Calculated properties

silicon substituted for cobalt at the Σ11 (113)[1-10] symmetrical tilt grain boundary in fluorite-structured CoSi<sub>2</sub>, one antisite atom per 0.94 nm² by PBEsol (remark: not checked against measurements; the antisite atom relaxes over 1 Å off that site) => energy of the solute at its most stable segregation site minus that on a substitutional site in bulk CoSi<sub>2</sub> 0.02 eV